Relaxed structures from a DFT study of vanadium (V, which isn't a vacancy) on Zn's site in ZnS (F-43m)

They can include metastable forms and reference structures, such as a clean host or a free molecule. Learned potentials proposed many of the starting structures, and made any amorphous part.

A periodic cell (S128VZn127, charge +1, net moment 2 μB), relaxed in HSE06:
256
Lattice="-10.8506 10.8506 10.8506 10.8506 -10.8506 10.8506 10.8506 10.8506 -10.8506" pbc="T T T"
S 9.509 9.509 -9.509
Zn 10.882 8.108 -8.108
Zn 8.108 10.882 -8.108
S 9.492 6.786 -6.786
S 6.785 9.492 -6.786
Zn 5.427 5.427 -5.428
Zn 10.852 5.422 -5.422
Zn 8.139 8.139 -5.417
Zn 5.422 10.853 -5.422
S 4.069 4.07 -4.07
S 9.493 4.071 -4.071
S 14.92 4.068 -4.068
S 6.782 6.782 -4.07
S 12.205 6.781 -4.068
S 4.07 9.493 -4.071
S 9.493 9.494 -4.065
S 6.781 12.205 -4.068
S 4.068 14.92 -4.068
Zn 5.438 2.721 -2.721
Zn 10.85 2.714 -2.714
Zn 16.267 2.711 -2.712
Zn 2.72 5.438 -2.721
Zn 8.14 5.427 -2.712
Zn 13.563 5.423 -2.71
Zn 5.427 8.14 -2.712
Zn 10.851 8.136 -2.707
Zn 2.713 10.85 -2.714
Zn 8.136 10.852 -2.706
Zn 5.423 13.563 -2.711
Zn 2.711 16.268 -2.712
S 4.076 1.356 -1.356
S 9.495 1.357 -1.357
S 14.915 1.357 -1.357
S 1.355 4.077 -1.356
S 6.782 4.07 -1.355
S 12.205 4.069 -1.357
S 4.069 6.783 -1.355
S 9.493 6.781 -1.355
S 1.357 9.495 -1.357
S 6.781 9.493 -1.355
S 4.069 12.206 -1.357
S 1.357 14.915 -1.357
V 0 0 0
Zn 5.445 0 0
Zn 10.85 0 0
Zn 16.256 0 0
Zn 2.742 2.742 -0.032
Zn 8.144 2.714 -0.001
Zn 13.557 2.714 0.001
Zn 0 5.445 0
Zn 5.428 5.428 -0.002
Zn 10.85 5.425 0
Zn 2.714 8.144 -0.001
Zn 8.137 8.137 0
Zn 0 10.851 0
Zn 5.425 10.851 0
Zn 2.714 13.557 0.001
Zn 0 16.256 0
S 1.341 1.341 1.342
S 4.076 -1.356 1.356
S 9.495 -1.357 1.357
S 14.915 -1.357 1.357
S 6.786 1.357 1.357
S 12.205 1.357 1.357
S 17.624 1.356 1.356
S -1.356 4.077 1.356
S 4.064 4.064 1.358
S 9.495 4.069 1.357
S 14.918 4.07 1.355
S 1.357 6.786 1.357
S 6.779 6.78 1.358
S 12.207 6.781 1.355
S -1.357 9.495 1.357
S 4.069 9.496 1.357
S 9.493 9.494 1.355
S 1.357 12.206 1.357
S 6.781 12.208 1.355
S -1.357 14.915 1.357
S 4.069 14.918 1.355
S 1.356 17.625 1.356
Zn 5.438 -2.721 2.721
Zn 10.85 -2.714 2.714
Zn 16.267 -2.712 2.712
Zn 2.742 -0.032 2.742
Zn 8.144 -0.001 2.714
Zn 13.557 0.001 2.714
Zn -0.033 2.742 2.742
Zn 5.433 2.712 2.712
Zn 10.85 2.714 2.714
Zn 16.263 2.721 2.721
Zn -2.721 5.438 2.721
Zn 2.711 5.434 2.711
Zn 8.138 5.423 2.71
Zn 13.561 5.427 2.712
Zn -0.001 8.144 2.714
Zn 5.423 8.138 2.711
Zn 10.849 8.136 2.706
Zn 8.136 10.849 2.706
Zn -2.714 10.85 2.713
Zn 2.713 10.851 2.714
Zn 0.001 13.557 2.714
Zn 5.427 13.561 2.712
Zn -2.712 16.268 2.711
Zn 2.721 16.263 2.721
S 4.069 -4.069 4.07
S 9.493 -4.071 4.071
S 14.92 -4.068 4.068
S 1.356 -1.356 4.077
S 6.782 -1.355 4.07
S 12.205 -1.357 4.069
S -1.356 1.356 4.077
S 4.064 1.358 4.065
S 9.495 1.357 4.069
S 14.918 1.355 4.07
S -4.07 4.069 4.069
S 1.358 4.065 4.065
S 6.78 4.068 4.068
S 12.208 4.071 4.071
S -1.355 6.783 4.07
S 4.068 6.781 4.068
S 9.495 6.781 4.068
S -4.071 9.493 4.071
S 1.357 9.495 4.069
S 6.781 9.496 4.068
S -1.357 12.206 4.069
S 4.07 12.208 4.071
S -4.069 14.92 4.068
S 1.355 14.919 4.07
Zn 5.427 -5.428 5.428
Zn 10.852 -5.423 5.422
Zn 2.721 -2.721 5.438
Zn 8.14 -2.712 5.427
Zn 13.563 -2.711 5.423
Zn 0 0 5.445
Zn 5.428 -0.002 5.428
Zn 10.85 0 5.425
Zn -2.721 2.721 5.438
Zn 2.711 2.712 5.434
Zn 8.138 2.71 5.423
Zn 13.561 2.712 5.427
Zn -5.428 5.428 5.427
Zn -0.002 5.428 5.428
Zn 5.423 5.423 5.423
Zn 10.848 5.422 5.422
Zn -2.713 8.14 5.427
Zn 2.71 8.138 5.423
Zn 8.129 8.13 5.412
Zn 5.422 10.849 5.422
Zn -5.423 10.853 5.422
Zn 0 10.851 5.425
Zn -2.711 13.563 5.423
Zn 2.712 13.561 5.427
S 9.492 -6.786 6.786
S 6.782 -4.07 6.782
S 12.205 -4.068 6.781
S 4.069 -1.355 6.783
S 9.493 -1.355 6.781
S 1.357 1.357 6.786
S 6.78 1.358 6.78
S 12.207 1.355 6.781
S -1.355 4.07 6.783
S 4.068 4.068 6.781
S 9.495 4.068 6.781
S -4.07 6.782 6.782
S 1.357 6.78 6.78
S 6.781 6.781 6.781
S 12.209 6.786 6.786
S -6.786 9.492 6.786
S -1.355 9.494 6.781
S 4.068 9.496 6.781
S 9.494 9.495 6.774
S -4.068 12.206 6.781
S 1.355 12.208 6.781
S 6.786 12.209 6.786
Zn 10.882 -8.108 8.108
Zn 8.139 -5.417 8.139
Zn 5.427 -2.712 8.14
Zn 10.851 -2.707 8.136
Zn 2.714 -0.001 8.144
Zn 8.137 0 8.137
Zn -0.001 2.714 8.144
Zn 5.423 2.711 8.138
Zn 10.849 2.706 8.136
Zn -2.712 5.427 8.14
Zn 2.71 5.424 8.138
Zn 8.129 5.412 8.13
Zn -5.417 8.139 8.139
Zn 0 8.137 8.137
Zn 5.412 8.13 8.13
Zn 10.818 8.108 8.109
Zn 2.706 10.849 8.136
Zn 8.108 10.819 8.109
Zn -8.109 10.882 8.108
Zn -2.707 10.852 8.136
S 9.509 -9.509 9.509
S 6.786 -6.786 9.492
S 4.071 -4.071 9.493
S 9.493 -4.065 9.494
S 1.357 -1.357 9.495
S 6.781 -1.355 9.493
S -1.357 1.357 9.495
S 4.069 1.357 9.495
S 9.493 1.355 9.493
S -4.071 4.071 9.493
S 1.357 4.069 9.495
S 6.781 4.068 9.496
S -6.786 6.786 9.492
S -1.355 6.781 9.493
S 4.068 6.781 9.496
S 9.494 6.774 9.495
S -9.509 9.509 9.509
S -4.065 9.494 9.494
S 1.355 9.494 9.494
S 6.774 9.495 9.495
Zn 8.136 2.706 10.849
Zn 5.422 5.422 10.849
Zn 2.706 8.136 10.849
Zn 8.108 8.109 10.819
Zn 8.108 -8.108 10.883
Zn 5.422 -5.423 10.853
Zn 2.713 -2.714 10.85
Zn 8.136 -2.707 10.852
Zn 0 0 10.851
Zn 5.425 0 10.851
Zn -2.714 2.714 10.851
Zn 2.713 2.714 10.851
Zn -5.422 5.422 10.853
Zn 0 5.425 10.851
Zn -8.109 8.108 10.883
Zn -2.707 8.136 10.852
S 6.781 -4.068 12.205
S 4.069 -1.357 12.206
S 1.357 1.357 12.206
S 6.781 1.355 12.208
S -1.357 4.069 12.206
S 4.07 4.071 12.208
S -4.068 6.781 12.206
S 1.355 6.781 12.208
S 6.786 6.786 12.209
Zn 5.423 -2.71 13.563
Zn 2.714 0.001 13.557
Zn 0.001 2.714 13.557
Zn 5.427 2.712 13.561
Zn -2.711 5.424 13.563
Zn 2.712 5.427 13.561
S 4.068 -4.068 14.92
S 1.357 -1.357 14.915
S -1.357 1.357 14.915
S 4.069 1.355 14.918
S -4.069 4.068 14.92
S 1.355 4.07 14.919
Zn 2.711 -2.712 16.268
Zn 0 0 16.256
Zn -2.712 2.711 16.267
Zn 2.721 2.721 16.263
S 1.356 1.356 17.625

A periodic cell (S128VZn127, net moment 3 μB), relaxed in HSE06:
256
Lattice="-10.8506 10.8506 10.8506 10.8506 -10.8506 10.8506 10.8506 10.8506 -10.8506" pbc="T T T"
V 10.774 10.774 -10.769
Zn 10.853 8.088 -8.089
Zn 8.088 10.853 -8.089
S 9.483 6.749 -6.749
S 6.749 9.483 -6.749
Zn 5.423 5.423 -5.423
Zn 10.854 5.405 -5.406
Zn 8.132 8.132 -5.414
Zn 10.848 10.848 -5.428
Zn 5.405 10.854 -5.406
S 4.068 4.069 -4.069
S 9.492 4.057 -4.057
S 14.919 4.069 -4.069
S 6.776 6.776 -4.061
S 12.209 6.781 -4.068
S 4.057 9.493 -4.057
S 9.493 9.493 -4.07
S 6.78 12.209 -4.068
S 4.069 14.919 -4.069
Zn 5.431 2.715 -2.715
Zn 10.852 2.705 -2.705
Zn 16.275 2.713 -2.713
Zn 2.715 5.431 -2.716
Zn 8.139 5.423 -2.709
Zn 13.564 5.425 -2.711
Zn 5.423 8.139 -2.709
Zn 10.851 8.137 -2.713
Zn 2.705 10.853 -2.705
Zn 8.137 10.851 -2.713
Zn 5.425 13.565 -2.711
Zn 2.712 16.275 -2.713
S 4.078 1.361 -1.361
S 9.493 1.352 -1.352
S 14.921 1.355 -1.355
S 1.361 4.078 -1.361
S 6.783 4.069 -1.353
S 12.208 4.068 -1.355
S 4.069 6.783 -1.353
S 9.495 6.782 -1.356
S 1.352 9.493 -1.352
S 6.782 9.496 -1.356
S 4.068 12.208 -1.355
S 1.354 14.921 -1.355
Zn 5.424 0.001 -0.001
Zn 10.851 -0.002 0.002
Zn 16.277 -0.003 0.002
Zn 2.732 2.732 -0.012
Zn 8.138 2.711 0.002
Zn 13.564 2.711 0.001
Zn 0.001 5.424 -0.001
Zn 5.432 5.432 0.001
Zn 10.851 5.425 0.001
Zn 2.711 8.138 0.002
Zn 8.14 8.14 0
Zn 10.848 10.848 -0.001
Zn -0.002 10.851 0.002
Zn 5.424 10.851 0.001
Zn 2.711 13.564 0.001
Zn -0.003 16.277 0.002
S 1.385 1.385 1.344
S 4.067 -1.355 1.355
S 9.493 -1.357 1.356
S 14.919 -1.358 1.358
S 6.781 1.356 1.358
S 12.207 1.356 1.357
S 17.635 1.356 1.356
S -1.355 4.067 1.355
S 4.08 4.08 1.359
S 9.494 4.069 1.357
S 14.919 4.069 1.356
S 1.356 6.781 1.358
S 6.786 6.786 1.358
S 12.206 6.781 1.357
S -1.357 9.493 1.356
S 4.069 9.494 1.357
S 9.494 9.494 1.357
S 1.356 12.207 1.357
S 6.781 12.207 1.357
S -1.358 14.919 1.357
S 4.069 14.919 1.356
S 1.356 17.635 1.356
Zn 5.423 -2.711 2.711
Zn 10.851 -2.711 2.711
Zn 16.264 -2.719 2.719
Zn 2.716 0.013 2.709
Zn 8.137 0 2.713
Zn 13.563 0 2.714
Zn 0.013 2.716 2.709
Zn 5.427 2.715 2.713
Zn 10.85 2.712 2.713
Zn 16.275 2.713 2.712
Zn -2.711 5.423 2.711
Zn 2.715 5.427 2.713
Zn 8.139 5.426 2.714
Zn 13.563 5.425 2.713
Zn 0 8.137 2.713
Zn 5.426 8.139 2.714
Zn 10.85 8.138 2.713
Zn -2.711 10.851 2.711
Zn 2.712 10.85 2.713
Zn 8.137 10.851 2.713
Zn 0 13.563 2.714
Zn 5.425 13.563 2.713
Zn -2.719 16.264 2.719
Zn 2.713 16.276 2.712
S 4.068 -4.069 4.068
S 9.492 -4.065 4.065
S 14.911 -4.075 4.074
S 1.356 -1.356 4.064
S 6.78 -1.357 4.068
S 12.206 -1.355 4.069
S -1.356 1.356 4.064
S 4.072 1.358 4.072
S 9.494 1.356 4.069
S 14.918 1.358 4.07
S -4.069 4.068 4.068
S 1.358 4.072 4.072
S 6.783 4.07 4.071
S 12.206 4.069 4.069
S -1.357 6.78 4.068
S 4.07 6.783 4.071
S 9.494 6.782 4.07
S -4.066 9.493 4.065
S 1.356 9.494 4.069
S 6.782 9.494 4.07
S 12.206 9.493 4.07
S -1.355 12.206 4.069
S 4.069 12.206 4.069
S 9.493 12.206 4.07
S -4.075 14.911 4.074
S 1.358 14.918 4.07
Zn 5.424 -5.425 5.425
Zn 10.849 -5.42 5.42
Zn 2.713 -2.712 5.425
Zn 8.137 -2.712 5.425
Zn 13.559 -2.712 5.427
Zn 5.426 -0.001 5.426
Zn 10.85 0 5.426
Zn -2.712 2.713 5.425
Zn 2.713 2.713 5.426
Zn 8.138 2.712 5.426
Zn 13.561 2.714 5.426
Zn -5.425 5.424 5.425
Zn -0.001 5.426 5.426
Zn 5.426 5.426 5.426
Zn 10.85 5.425 5.425
Zn -2.712 8.137 5.425
Zn 2.712 8.138 5.426
Zn 8.14 8.14 5.428
Zn -5.42 10.85 5.42
Zn 0 10.85 5.426
Zn 5.425 10.85 5.425
Zn -2.712 13.559 5.427
Zn 2.714 13.561 5.426
S 9.492 -6.772 6.772
S 6.78 -4.068 6.781
S 12.204 -4.067 6.781
S 4.068 -1.357 6.781
S 9.493 -1.356 6.782
S 1.354 1.354 6.779
S 6.782 1.355 6.782
S 12.205 1.358 6.783
S -1.357 4.068 6.781
S 4.069 4.069 6.782
S 9.494 4.069 6.782
S -4.068 6.78 6.781
S 1.355 6.782 6.782
S 6.782 6.782 6.783
S 12.208 6.779 6.78
S -6.772 9.492 6.772
S -1.356 9.493 6.782
S 4.069 9.494 6.782
S 9.495 9.496 6.785
S -4.067 12.204 6.781
S 1.357 12.205 6.783
S 6.779 12.208 6.78
Zn 10.861 -8.121 8.122
Zn 8.137 -5.424 8.136
Zn 5.425 -2.713 8.138
Zn 10.848 -2.713 8.139
Zn 2.711 -0.001 8.136
Zn 8.138 0 8.139
Zn -0.001 2.711 8.136
Zn 5.424 2.71 8.136
Zn 10.85 2.714 8.139
Zn -2.713 5.425 8.138
Zn 2.71 5.424 8.136
Zn 8.138 5.425 8.137
Zn -5.424 8.138 8.136
Zn -0.001 8.138 8.139
Zn 5.424 8.138 8.137
Zn 10.863 8.141 8.136
Zn -2.713 10.848 8.139
Zn 2.713 10.85 8.139
Zn -8.122 10.861 8.122
Zn 8.141 10.863 8.136
S 9.507 -9.469 9.47
S 6.779 -6.779 9.493
S 4.069 -4.068 9.495
S 9.493 -4.07 9.495
S 1.355 -1.357 9.494
S 6.781 -1.357 9.494
S -1.357 1.356 9.494
S 4.067 1.354 9.493
S 9.493 1.357 9.495
S -4.069 4.069 9.495
S 1.354 4.067 9.493
S 6.78 4.067 9.492
S -6.779 6.779 9.493
S -1.357 6.781 9.494
S 4.067 6.78 9.492
S 9.494 6.784 9.494
S -9.469 9.507 9.47
S -4.07 9.493 9.495
S 1.357 9.494 9.495
S 6.784 9.494 9.494
Zn 8.141 -8.135 10.838
Zn 2.704 2.704 10.848
Zn 5.405 5.405 10.847
Zn -8.135 8.141 10.838
Zn 8.086 8.086 10.846
Zn 5.424 -5.424 10.851
Zn 2.712 -2.713 10.851
Zn 8.137 -2.713 10.851
Zn 5.424 -0.001 10.85
Zn -2.713 2.712 10.851
Zn 8.136 2.713 10.85
Zn -5.425 5.425 10.851
Zn -0.001 5.424 10.85
Zn -2.714 8.137 10.851
Zn 2.712 8.137 10.85
S 6.782 -4.07 12.207
S 4.068 -1.357 12.207
S 1.352 1.352 12.208
S 6.781 1.356 12.206
S -1.357 4.069 12.207
S 4.056 4.056 12.209
S 6.748 6.748 12.218
S -4.07 6.782 12.207
S 1.355 6.781 12.206
S 9.374 9.375 12.323
Zn 5.426 -2.714 13.563
Zn 2.711 -0.002 13.564
Zn -0.003 2.711 13.564
Zn 5.423 2.708 13.563
Zn -2.714 5.426 13.563
Zn 2.708 5.423 13.563
S 4.07 -4.071 14.918
S 4.069 1.353 14.918
S -4.071 4.07 14.918
S 1.353 4.069 14.918
Zn 2.714 -2.713 16.275
Zn 0.001 0.001 16.277
Zn -2.713 2.715 16.275
Zn 2.715 2.715 16.271
S 1.361 1.361 17.625

A periodic cell (S128VZn127, charge +1, net moment 2 μB), relaxed in DD-r2SCAN (18.4% exact exchange):
256
Lattice="-10.7866 10.7866 10.7866 10.7866 -10.7866 10.7866 10.7866 10.7866 -10.7866" pbc="T T T"
S 9.446 9.447 -9.447
Zn 10.816 8.059 -8.059
Zn 8.059 10.817 -8.059
S 9.434 6.745 -6.745
S 6.744 9.435 -6.745
Zn 5.394 5.394 -5.394
Zn 10.787 5.39 -5.39
Zn 8.089 8.09 -5.384
Zn 5.389 10.788 -5.39
S 4.044 4.044 -4.044
S 9.436 4.046 -4.046
S 14.831 4.046 -4.045
S 6.741 6.741 -4.045
S 12.132 6.742 -4.045
S 4.046 9.436 -4.046
S 9.437 9.437 -4.041
S 6.741 12.133 -4.045
S 4.045 14.832 -4.045
Zn 5.405 2.704 -2.704
Zn 10.786 2.698 -2.697
Zn 16.17 2.697 -2.697
Zn 2.703 5.405 -2.704
Zn 8.091 5.394 -2.695
Zn 13.482 5.392 -2.695
Zn 5.394 8.092 -2.695
Zn 10.787 8.088 -2.691
Zn 2.697 10.786 -2.697
Zn 8.088 10.787 -2.691
Zn 5.392 13.482 -2.695
Zn 2.696 16.171 -2.697
S 4.051 1.347 -1.347
S 9.439 1.349 -1.349
S 14.827 1.349 -1.349
S 6.741 4.045 -1.346
S 12.133 4.046 -1.349
S 1.347 4.051 -1.347
S 4.045 6.742 -1.346
S 9.437 6.741 -1.347
S 1.348 9.439 -1.349
S 6.741 9.437 -1.347
S 4.045 12.134 -1.349
S 1.349 14.828 -1.349
V -0.001 0 0
Zn 5.412 0 0
Zn 10.786 0 0
Zn 16.16 0 0
Zn 2.727 2.728 -0.03
Zn 8.095 2.698 -0.001
Zn 13.477 2.698 0.001
Zn -0.001 5.413 0
Zn 5.396 5.397 -0.001
Zn 10.786 5.393 0
Zn 2.698 8.096 -0.001
Zn 8.089 8.089 0
Zn -0.001 10.787 0
Zn 5.393 10.787 0
Zn 2.698 13.477 0.001
Zn -0.001 16.161 0
S 4.051 -1.347 1.347
S 9.439 -1.349 1.349
S 14.827 -1.349 1.349
S 1.34 1.34 1.34
S 6.745 1.349 1.349
S 12.133 1.349 1.349
S 17.521 1.347 1.347
S 9.439 4.046 1.349
S 14.831 4.045 1.346
S -1.348 4.051 1.347
S 1.349 6.745 1.349
S 12.135 6.741 1.347
S -1.349 9.439 1.349
S 4.045 9.44 1.349
S 9.437 9.438 1.348
S 1.348 12.134 1.349
S 6.741 12.136 1.347
S -1.35 14.828 1.349
S 4.045 14.831 1.346
S 1.347 17.522 1.347
S 4.041 4.042 1.352
S 6.74 6.741 1.35
Zn 5.405 -2.704 2.704
Zn 10.786 -2.697 2.698
Zn 16.17 -2.697 2.697
Zn 2.727 -0.03 2.728
Zn 8.095 -0.001 2.698
Zn 13.477 0.001 2.698
Zn -0.031 2.728 2.728
Zn 5.402 2.697 2.697
Zn 10.786 2.698 2.698
Zn 16.167 2.704 2.704
Zn -2.705 5.405 2.704
Zn 2.696 5.403 2.697
Zn 8.091 5.392 2.695
Zn 13.481 5.395 2.696
Zn -0.001 8.096 2.698
Zn 5.392 8.091 2.695
Zn 10.785 8.088 2.691
Zn -2.698 10.786 2.698
Zn 2.697 10.787 2.698
Zn 8.088 10.786 2.691
Zn 0 13.477 2.698
Zn 5.394 13.482 2.696
Zn -2.697 16.17 2.697
Zn 2.703 16.168 2.704
S 4.044 -4.044 4.044
S 9.436 -4.046 4.046
S 14.831 -4.045 4.046
S 6.741 -1.346 4.045
S 12.133 -1.349 4.046
S 9.439 1.349 4.046
S 14.831 1.346 4.045
S 4.041 1.352 4.042
S -4.045 4.044 4.044
S 1.351 4.042 4.042
S 6.741 4.045 4.045
S 12.136 4.046 4.046
S -1.347 6.742 4.045
S 4.045 6.742 4.046
S 9.44 6.742 4.045
S -4.047 9.436 4.046
S 1.349 9.44 4.046
S 6.741 9.44 4.045
S -1.35 12.134 4.046
S 4.046 12.137 4.046
S -4.046 14.832 4.045
S 1.346 14.831 4.045
S 1.347 -1.347 4.051
S -1.348 1.347 4.051
Zn 5.394 -5.394 5.394
Zn 10.787 -5.39 5.39
Zn 2.703 -2.704 5.405
Zn 8.091 -2.695 5.395
Zn 13.482 -2.695 5.392
Zn -0.001 0 5.413
Zn 5.396 -0.001 5.397
Zn 10.786 0 5.394
Zn -2.705 2.704 5.405
Zn 2.696 2.697 5.403
Zn 8.09 2.695 5.392
Zn 13.481 2.696 5.394
Zn -5.395 5.394 5.394
Zn -0.002 5.397 5.397
Zn 5.392 5.392 5.392
Zn 10.785 5.39 5.39
Zn -2.696 8.092 5.394
Zn 2.695 8.091 5.392
Zn 8.082 8.083 5.382
Zn -5.39 10.788 5.39
Zn -0.001 10.787 5.393
Zn 5.389 10.785 5.39
Zn -2.696 13.482 5.392
Zn 2.695 13.482 5.394
S 9.434 -6.745 6.745
S 6.741 -4.045 6.741
S 12.132 -4.045 6.742
S 4.045 -1.346 6.742
S 9.437 -1.347 6.741
S 1.349 1.349 6.745
S 12.135 1.347 6.741
S 6.74 1.35 6.741
S -1.347 4.045 6.742
S 4.045 4.045 6.742
S 9.44 4.045 6.742
S -4.046 6.741 6.741
S 1.35 6.74 6.741
S 6.742 6.742 6.743
S 12.138 6.745 6.745
S -6.745 9.435 6.745
S -1.348 9.437 6.741
S 4.044 9.44 6.742
S 9.439 9.44 6.735
S -4.045 12.133 6.742
S 1.347 12.136 6.741
S 6.744 12.138 6.745
Zn 10.816 -8.059 8.059
Zn 8.089 -5.384 8.09
Zn 5.394 -2.695 8.092
Zn 10.787 -2.691 8.089
Zn 2.698 -0.001 8.096
Zn 8.089 0 8.089
Zn -0.001 2.698 8.096
Zn 5.392 2.695 8.091
Zn 10.785 2.691 8.088
Zn -2.696 5.394 8.092
Zn 2.695 5.392 8.091
Zn 8.082 5.381 8.083
Zn -5.384 8.09 8.09
Zn 0 8.089 8.089
Zn 5.381 8.083 8.083
Zn 10.756 8.059 8.059
Zn -8.06 10.817 8.059
Zn -2.691 10.787 8.089
Zn 2.69 10.786 8.088
Zn 8.058 10.757 8.059
S 9.446 -9.447 9.446
S 6.744 -6.745 9.435
S 4.046 -4.046 9.436
S 9.437 -4.041 9.438
S 1.348 -1.349 9.439
S 6.74 -1.347 9.438
S -1.349 1.349 9.439
S 4.045 1.349 9.44
S 9.437 1.348 9.438
S -4.047 4.046 9.436
S 1.349 4.046 9.44
S 6.741 4.045 9.44
S -6.745 6.745 9.435
S -1.348 6.741 9.437
S 4.044 6.741 9.44
S 9.439 6.735 9.439
S -9.447 9.447 9.447
S -4.042 9.438 9.438
S 1.347 9.438 9.438
S 6.734 9.439 9.44
Zn 8.058 -8.059 10.817
Zn 5.389 -5.39 10.788
Zn 2.697 -2.697 10.786
Zn 8.088 -2.691 10.787
Zn -0.001 0 10.787
Zn 5.393 0 10.787
Zn -2.698 2.698 10.786
Zn 2.697 2.698 10.787
Zn 8.088 2.691 10.786
Zn -5.39 5.39 10.788
Zn -0.001 5.393 10.787
Zn 5.389 5.39 10.786
Zn -8.06 8.059 10.817
Zn -2.691 8.088 10.787
Zn 2.69 8.088 10.786
Zn 8.058 8.059 10.757
S 6.741 -4.045 12.133
S 4.045 -1.349 12.134
S 1.348 1.349 12.134
S 6.741 1.347 12.136
S -1.35 4.046 12.134
S 4.045 4.046 12.137
S -4.045 6.742 12.133
S 1.346 6.741 12.136
S 6.744 6.745 12.138
Zn 5.392 -2.695 13.482
Zn 2.698 0.001 13.477
Zn 0 2.698 13.477
Zn 5.394 2.696 13.482
Zn -2.696 5.392 13.482
Zn 2.695 5.394 13.482
S 4.045 -4.045 14.832
S 1.348 -1.349 14.828
S -1.35 1.349 14.828
S 4.045 1.346 14.831
S -4.046 4.046 14.832
S 1.346 4.045 14.831
Zn 2.696 -2.696 16.17
Zn -0.001 0 16.161
Zn -2.697 2.697 16.171
Zn 2.703 2.704 16.168
S 1.347 1.347 17.522
